First-principles data

Ag₃Cu₂Al₃ [P3m1], neutral Cu antisite on the Al site (CuAl) (next to 3 Ag and 9 Al), 32 atoms per supercell | WC | density of states within about 0.4 eV of the Fermi energy 0.301 states/eV per atom
Mn₂CoB₂ [Cmmm], substitutional Ni on the Mn site (NiMn), 12.5% Ni-doped | DFT-PBEsol | density of states within about 0.4 eV of the Fermi energy 0.746 states/eV per atom | spin polarization around the Fermi energy -5.21 % | cell spin magnetic moment 17.48 Bohr magnetons | largest local magnetic moment (spin contribution) 2.053 Bohr magnetons
Sr2Pt3AuGe4 [P-4m2] | OFR2 | density of states within about 0.4 eV of the Fermi energy 0.437 states/eV per atom
In₄Au₈BiSb₃ [Fmm2] | DFT-PBEsol | density of states within about 0.4 eV of the Fermi energy 0.377 states/eV per atom | alloy formation enthalpy from the Pmma parent compounds InAu₂Bi and InAu₂Sb -1.582 meV per atom
Rh₅CuAl₄ [P4/mmm], neutral Al antisite on the Cu site (AlCu), 40 atoms per supercell | r2SCAN+SOC | density of states within about 0.4 eV of the Fermi energy 0.271 states/eV per atom
NiCu₂Al [P4/mmm], substitutional In on the Al site (InAl), sublattice concentration 1/8 | DFT-PBEsol | density of states within about 0.4 eV of the Fermi energy 0.423 states/eV per atom
Co10InRh3Ni2 [Pm] | DFT-HSE06 | density of states within about 0.4 eV of the Fermi energy 0.330 states/eV per atom | spin polarization around the Fermi energy -26.71 % | largest local magnetic moment (spin contribution) 2.208 Bohr magnetons
DyNiSb2 [P4/nmm], Mn substituting for Ni, 25% Mn | DFT-PBEsol | density of states within about 0.4 eV of the Fermi energy 1.549 states/eV per atom | spin polarization around the Fermi energy -63.59 % | cell spin magnetic moment 21.33 Bohr magnetons | largest local magnetic moment (spin contribution) 4.664 Bohr magnetons
Ni₂Si₃ [P6₃/mmc], neutral Si-site vacancy (VSi) (6-fold site), 40 atoms per supercell | DFT-PBEsol | density of states within about 0.4 eV of the Fermi energy 0.339 states/eV per atom
MnCo₂Zn [Fm-3m] | DFT-HSE06 | density of states within about 0.4 eV of the Fermi energy 0.316 states/eV per atom | spin polarization around the Fermi energy -17.23 % | largest local magnetic moment (spin contribution) 3.548 Bohr magnetons
Pt2Pd8Sn [P-1], neutral Pd vacancy (site 1 of 4), 33-atom cell | DFT-HSE06 | density of states within about 0.4 eV of the Fermi energy 0.761 states/eV per atom
HfGaS [P4/nmm], neutral Ga-site vacancy (VGa), 24 atoms per supercell | DFT-r2SCAN | density of states within about 0.4 eV of the Fermi energy 0.290 states/eV per atom